Calculated properties

Cu3PSe4 in Pmn21, (110) surface, ending in CuSe over CuSe and Cu, from the bulk band edges
functional: DFT-HSE06
EA: 4.1 eV